{"formula": "amorphous Ga-Zn-O with Ga:Zn = 1:1", "case": "O atom (neighbours Ga at 1.82 Å (which has 4 O), Ga at 1.83 Å (4 O), Zn at 1.96 Å (4 O)), quenched structure 3, no defects, broadening of 1 eV, energy axis shifted so the ZnO peak matches experiment", "xc": "r²SCAN with half a core hole", "remark": "not checked against measurements; a learned potential made the glass", "O K-edge XAS peak cross-section (1st of 2 peaks) [Mb]": 1.24, "O K-edge XAS peak cross-section (peak 2 of 2) [Mb]": 1.40}
{"formula": "rutile GeO2", "sg": "P42/mnm", "case": "N on O's site, net spin 0 μB at charge +3 and 1 μB at charge +2", "xc": "hybrid DFT (HSE06)", "remark": "it has rearranged away from the named sites; one charge is never the lowest (negative U); the same atoms are lower as another defect; a lower electronic state was found; one vibration describes it poorly; such values missed their lab check", "Huang–Rhys factor on the q = +3 potential energy surface, starting from the q = +2 structure": 36, "effective mode energy in charge state +3, one-dimensional +3/+2 configuration coordinate [meV]": 52, "effective mode energy in charge state +2, one-dimensional +3/+2 configuration coordinate [meV]": 42}
{"formula": "amorphous In-Ga-O with In:Ga = 2:1", "case": "O atom (bonded to 2 In and 1 Ga; 2.90 Å from the defect) at interstitial H (charge +1; as a hydroxyl; nearest metals Ga at 2.3 Å, In at 2.4 Å, Ga at 2.6 Å, In at 3.0 Å and In at 3.4 Å)", "xc": "DFT (r2SCAN)", "remark": "not checked against measurements; a learned potential made the glass; without the cell's charged background, about 0.2 eV higher per unit of positive charge; with the core hole its sign may differ", "initial-state oxygen 1s core-electron binding energy minus its mean value in the film without defects [eV]": -0.15, "ΔEB(O 1s, initial state) with respect to the same site in the defect-free cell [eV]": 0.03}
{"formula": "Y-doped InAs (F-43m, 5.6×10²⁰ cm⁻³, 3.12% of In sites substituted)", "case": "periodic dopant array, charge state q = 0, cell fixed to the undoped r2SCAN+rVV10 lattice, no SOC", "xc": "LAK on r²SCAN geometries", "remark": "not checked against measurements", "CB velocity ratio (doped/undoped, corrected for zone folding, at the EF expected for 1 e⁻ per dopant)": 0.95, "fraction of spectral weight remaining in the unfolded conduction band at the one-electron-per-dopant filling level [%]": 88, "site-projected CB weight on Y (at the filling level for 1 electron/dopant) [%]": 2.1, "projection of the pristine host conduction band onto the atom the dopant replaces, at the Fermi energy assuming one electron per dopant [%]": 1.9}
{"formula": "amorphous Ga-Zn-O with Ga:Zn = 2:1", "case": "O atom (bonded to 3 Ga; 3.71 Å from the defect) at interstitial H (charge +1; as a hydroxyl; nearest metals Ga at 2.3 Å, Ga at 2.5 Å, Ga at 2.5 Å, Ga at 2.7 Å and Zn at 2.8 Å)", "xc": "HSE06 on r²SCAN geometries", "remark": "such values missed their lab check; a learned potential made the glass; includes a lasting rearrangement of the glass", "nuclear quadrupole coupling constant C_Q of ¹⁷O [MHz]": 5.47}
{"formula": "transition state of the gas-phase protolysis TiCpCl3 + HCl → TiCl4 + CpH", "case": "singlet PES", "xc": "ωB97X-D3(BJ)", "magnitude of the imaginary wavenumber [cm-1]": 926, "Hirshfeld fragment charge (first reactant) [e]": -0.03}
{"formula": "a (101) superlattice of rutile TiO2 and GeO2", "case": "1 and 3 cation planes in turn, stress-free, space group P21/c, the ideal rutile cell's axes", "xc": "PBEsol on r²SCAN+rVV10 geometries", "remark": "this method missed its lab check", "ion-clamped dielectric constant in the a direction": 5.10, "bb component of the electronic dielectric tensor": 5.12, "electronic (ion-clamped) permittivity along c": 5.51}
{"formula": "additional H atom in a-Ta₇₅Si₂₅", "case": "over-barrier hopping only, averaged over simulation cells", "xc": "RPBE + harmonic transition-state theory on rescaled r²SCAN geometries and vibrations", "remark": "the same calculation in r2SCAN missed its lab check on diffusion barriers; for H in metallic glasses such barriers are mostly above the measured ones; a learned potential made the glass; may be off by several orders of magnitude", "log10 of the diffusion coefficient in m²/s at 25 °C": -16.3, "log10 of the diffusion coefficient in m²/s at 100 °C": -14.4, "log10 of the diffusion coefficient in m²/s at 400 °C": -10.9}
{"formula": "Sn3 cluster adsorbed on clean GaAs(110)", "case": "most stable flat-lying geometry", "xc": "r²SCAN+rVV10", "remark": "the flat form isn't level", "smallest Sn-Sn separation within the cluster [Å]": 2.88, "closest contact with a surface Ga atom [Å]": 2.69, "net atomic charge summed over the cluster, Bader method [e]": 0.71, "Hirshfeld net spin population N↑ − N↓ of the cluster [μB]": 0.0, "binding energy of the cluster to the surface, relative to the free cluster in the same frozen geometry (positive if bound) [eV]": 4.06}
{"formula": "Fe_Ga near the a-Al₂O₃/a-InGaZnO₄ interface", "case": "a-InGaZnO₄ side, 0.4 Å from interface 2, site with 5 O nearest neighbors", "xc": "DFT (r2SCAN)", "remark": "one site in one model; one charge is only metastable; the glass itself may hold the carrier", "thermodynamic charge-state transition energy (0/-1) measured from the valence band top of amorphous InGaZnO₄ [eV]": 2.28}
{"formula": "amorphous Si₂N₂O slab with 1.7 NH₂/nm², 3.4 OH/nm² and 3.4 NH/nm² on its surface", "case": "O atom (bonded to C and Hf; accepting an H bond from N; one of 4 alike) of intact adsorbed Hf(OMe)4, adsorbate coverage of 0.85 per nm²", "xc": "r²SCAN+rVV10", "remark": "one small patch, and a learned potential made the glass; the surface is metastable, as it has a lower form", "internuclear distance of the oxygen-carbon bond [Å]": 1.41, "internuclear distance of the oxygen-hafnium bond [Å]": 1.94, "hydrogen-bond distance to the H of the donor N–H group [Å]": 2.26, "perpendicular height above the outermost heavy atom of the adsorbate-free substrate [Å]": 0.9}
{"formula": "In-Ga-Zn oxide (amorphous, 1:2:1 metal atomic ratio)", "case": "O atom (neighbours Ga at 1.83 Å (which has 3 O), Ga at 1.88 Å (4 O), Ga at 2.00 Å (5 O); 2.79 Å from the defect) at an O vacancy (charge +1; the missing O was bonded to 3 Ga; nearest metals Ga at 1.8 Å, Ga at 1.9 Å, Ga at 2.2 Å, Zn at 2.8 Å and Ga at 3.5 Å)", "xc": "HSE06 on r²SCAN geometries", "remark": "a learned potential made the glass; this form is never the stable one in HSE06", "s-orbital spin population in the atom's PAW sphere [electrons]": 0.006, "l = 1 projected spin population in the atom's PAW augmentation sphere [electrons]": 0.055}
{"formula": "In-Ga-Zn oxide (amorphous, 2:1:3 metal atomic ratio)", "case": "In atom (bonded to 6 O; 2.79 Å from the defect) at two interstitial H from a split H2 (charge 0; as one H on metal and a hydroxyl; the metals nearest to either H are Zn at 1.7 Å, Zn at 1.8 Å, Zn at 2.2 Å, In at 2.6 Å and In at 2.8 Å)", "xc": "LAK on r²SCAN geometries", "remark": "such values missed their lab check, which had only other elements; a learned potential made the glass", "¹¹⁵In C_Q [MHz]": -360}
{"formula": "a-SiC:H (42 at.% H, Si₄₀C₄₄H₆₀)", "case": "reaction Si-C + HBr → Si-Br + H-C of one molecule with one Si-C bond, one site picked for a low TS, d(Si–C) = 1.9 Å, CN(attacked Si) = 4 C, CN(leaving C) = 4 Si, ∠Si–C–Si = 84°, 104°, 136° to the bond", "xc": "transition-state theory on r²SCAN+rVV10", "remark": "not checked against measurements; the glass is a bond-switching model; may be several orders of magnitude too high; the highest of 2 saddles; the molecule is no longer intact at the start; rough, as the saddle's unstable mode wasn't resolved; no tunnelling or back reaction", "log10 rate coefficient (s⁻¹, molecule already at the bond, 25 °C)": 2.8}
{"formula": "amorphous In-Ga-O with In:Ga = 1:5", "case": "Ga atom (bonded to 4 O; 3.96 Å from the defect) at an O vacancy (charge 0; the missing O was bonded to 1 In and 2 Ga; nearest metals Ga at 1.3 Å, Ga at 1.4 Å, In at 2.6 Å, Ga at 3.3 Å and In at 3.7 Å)", "xc": "LAK on r²SCAN geometries", "remark": "such values missed their lab check; a learned potential made the glass; the sign means little, as η is near 1", "⁷¹Ga C_Q [MHz]": 15.5}
{"formula": "2H-MoS2 (P63/mmc) with I on 2.08% of the S sites (7.7×10²⁰ cm⁻³)", "case": "bulk layered crystal, periodic array of neutral dopants, at the undoped r2SCAN+rVV10 lattice, no spin-orbit coupling", "xc": "HSE06 on r²SCAN+rVV10 geometries", "remark": "not checked against measurements; its carriers are neither clearly free nor bound", "separation of the K conduction valley above the conduction band edge in the pristine host [eV]": 0.001, "shift on doping of the K conduction valley relative to the conduction band minimum [eV]": 0.126}
{"formula": "c-BAs", "case": "lithium dopant on a boron site", "xc": "G₀W₀@r²SCAN + r²SCAN relaxation energies", "remark": "not converged with the cell's size; not checked against measurements", "E(0/-1) - E_VBM [eV]": 0.56, "E(-1/-2) - E_VBM [eV]": 0.99}
{"formula": "the aqueous cleavage of the Si-N bond of Si(OPO(OH)2)(OH)2-NHSiH3 (a cluster model of nitride in phosphoric acid) by H2F3⁻", "case": "3 further explicit waters, etchant at 1 mol/L, associative path", "xc": "LC-ωPBE-D3(BJ)/SMD//B3LYP-D4", "remark": "this method missed its lab check; ωB97M-V's Si-N barriers are far below those from measured etch rates", "Δ‡G at 25 °C (greatest increase from the reactants or any preceding local minimum) [kJ mol⁻¹]": 22.7, "log10 of the Eyring rate constant per bond (s⁻¹) at 25 °C and 1 M etchant": 8.8}
{"formula": "cubic OsAl intermetallic", "sg": "Pm3̄m", "case": "self-supporting film (orientation (100), thickness 3.15 nm), thickness 21 atomic layers, two Al-terminated surfaces, T = 300 K, I ∥ [011]", "xc": "PBEsol on rescaled r²SCAN geometries", "remark": "not checked against measurements", "width-normalised Sharvin conductance GSh/W [G₀/nm]": 47.6, "ballistic conductance per unit cross-sectional area [×10¹⁵ S/m²]": 1.17, "ballistic G/A as a fraction of the bulk value": 0.856, "conductivity normalised by its bulk value at the same constant τ": 0.817}
{"formula": "clean AlN(101̄0) surface after uptake of 8.6 Cl atoms/nm²", "case": "0.93 nm² supercell", "xc": "r²SCAN+rVV10", "remark": "a rebuilt layer, which a real surface needn't reach; from a provisional projection", "pre-modification mean ICOHP of the back bonds to N that survive, at surface Al that becomes bonded to 2 added Cl [eV]": -6.07, "mean ICOHP of the intact Al–N back bonds after modification, for surface Al bonded to 2 added Cl [eV]": -5.01}
{"formula": "single W adatom on the Cu(100) surface whose outermost layer is one-quarter Pd", "xc": "r²SCAN+rVV10", "remark": "functionals disagree on its spin; the added element's arrangement is assumed", "closest Cu separation at the energetically most favourable adsorption site [Å]": 2.48, "adsorption height at the most stable site, measured from the clean surface's topmost atom [Å]": 1.62, "Bader charge at the lowest-energy site [e]": 0.40, "abs(μ_spin) on the adatom (Hirshfeld, lowest site) [μB]": 2.97}
{"formula": "reaction Al(CH3CH(CH2)CH3)3* → Al(CH3CH(CH2)CH3)2* + CH3CH(CH2)CH3* on Al/Ni-terminated NiAl(110) precovered with 1.8 dmap per nm²", "case": "1.64 nm² cell, dmap: 1-dimethylamino-2-propoxide", "xc": "rev-vdW-DF2", "remark": "this method missed its lab check on clean surfaces' barriers; the layer rearranges into a higher form than its reference, and a lower one may exist; the search may have missed a lower arrangement of the layer; any barrier to entering the layer is left out", "transition-state energy referenced to the vapor-phase reactant [eV]": -0.06}
{"formula": "Pd-segregated Cu(001)/TiN(001) coincidence interface", "case": "A = 0.83 nm² per solute, coincidence lattice of 13:9 surface meshes, azimuthal rotation 33.7°, TiN strained by 1.5% and 1.5%", "xc": "RPBE", "remark": "the same calculation in r2SCAN missed its lab check; an idealized interface, with no sites tried inside the TiN", "change in Griffith work of interfacial separation per solute atom (Rice-Wang, negative if embrittling), solute on the TiN fracture surface [eV]": 1.80}
{"formula": "beta-Si₃N₄", "case": "iridium dopant on a silicon site, charge -1, spin 1, about Cs symmetry, nucleus: N with 2 Si at 1.66 to 1.67 Å and 1 Ir at 1.94 Å, 1.94 Å from the atom with the most spin", "xc": "r²SCAN on HSE06 geometries", "remark": "the ground state is unsure; in a test radical the isotropic part was over 25% off the all-electron value", "isotropic part of the nitrogen-14 hyperfine tensor [MHz]": 10.6, "¹⁴N anisotropic hyperfine constant b (A∥ = a + 2b) [MHz]": -2.64}
{"formula": "O₂* dissociation to 2 O* on Ru(0001) + 1.3 hfac/nm²", "case": "1.59 nm² cell, hfac: hexafluoroacetylacetonate", "xc": "RPBE//rev-vdW-DF2", "remark": "an adsorbed state may be short-lived; it may split as it lands; no saddle was found on the path; the top lies below the separated reactants or products", "E_max(proposed path) − E(adsorbed reactant) [eV]": -0.01}
{"formula": "Fe_5 on NH-terminated TiN(111), NH filling every site of the next N layer", "case": "lowest-lying isomer found, unreacted with the support", "xc": "RPBE", "remark": "the same calculation in r2SCAN+rVV10 missed its lab check; rests on an intact structure that is metastable against reacting with the surface; its magnetic state differs between methods; an idealized termination", "Eb/n relative to isolated adatoms (positive = attractive) [eV]": 0.12, "energy required to detach a single atom from the cluster onto the bare surface as an isolated adatom [eV]": -0.44, "formation energy per atom with respect to bulk metal [eV]": 1.84, "average binding energy per atom of the supported cluster, free-atom reference (positive = bound) [eV]": 2.44}
{"formula": "orthorhombic molybdenum carbide Mo₂C", "sg": "Pbcn", "case": "vacancy-assisted chromium migration, on the Mo site, paired with a V_Mo, axes a < c < b", "xc": "optB86b-vdW on r²SCAN geometries", "remark": "not checked against measurements", "solute–vacancy binding energy (positive = attractive) [eV]": 0.13}
{"formula": "sapphire (Al₂O₃)", "case": "complex of a silicon dopant on an aluminum site and a lanthanum dopant on an aluminum site, q = +1", "xc": "DFT (r2SCAN)", "remark": "such values missed their lab check, which had only other elements", "mean initial-state Al 2p binding energy shift of 3 atoms at 3.0 Å from the defect centre, relative to the pristine crystal [eV]": 0.31}
{"formula": "an O vacancy with added H near the interface of amorphous Al2O3 on monolayer WSe2", "case": "1.7 Å into the amorphous Al2O3 from interface 1", "xc": "HSE06+D3(BJ)", "remark": "one site in one model; shallow levels aren't counted", "lowest-energy charge state throughout the monolayer WSe₂ gap [e]": 1}
{"formula": "C-on-Si substitutional center near the interface of SiO₂ with the polar basal planes of 4H-SiC", "case": "2.1 Å into the amorphous SiO2 from interface 1, the Si face, (0001), of 4H-SiC against SiO2, at a site bonded to 4 O, Fermi level at the VBM of 4H-SiC, against graphite and Si", "xc": "HISS", "remark": "one site in one model; not checked against measurements", "formation energy of the defect with charge q = +1 [eV]": 8.09}
{"formula": "adsorbate-free Pd(111)", "case": "Mo atom (bonded to 2 O and 2 Cl, and to Pd of the surface) of intact adsorbed MoO2Cl2, adsorbate coverage of 0.95 per nm²", "xc": "r²SCAN on r²SCAN+rVV10 geometries", "remark": "at best metastable, as a reacted form is lower", "ground-state Bader charge of Mo [e]": 2.23, "Mo Bader charge (core-hole state, incl. hole charge) [e]": 1.78, "core-hole-induced increase in the adsorbate's Bader electron count (overestimates CT)": 1.15}
{"formula": "amorphous SiO₂ with a surface F coverage of 4.1 nm⁻²", "case": "etch step (*O)3SiF + HF(g) + H2O(g) → (*O)2SiF2 + *OH + H2O(g) (HF breaking the Si-O back bond, with H2O as the proton's relay), 1.45 nm² slab cell, reaction at the Si with starting bonds of 1.56 Å to F and 1.61, 1.62 and 1.64 Å to O, of which the 1.64 Å one is cleaved", "xc": "HSE06-D3(BJ)//r²SCAN+rVV10", "remark": "one edge is a state of the slab's back; one patch of a glass that a learned potential made; one site of one small amorphous model; the surface is metastable, as it has a lower form", "position of the slab's lowest empty electronic level after the step and loss of any gaseous product (vacuum level set to zero) [eV]": -2.21}